Q: What does r²SCAN+rVV10 give for a S_Br center (site 1 of 2) in PdTl2FBr3 (#38) (1 of 12 replaced)?
A: The substitution energy is 1.67 eV.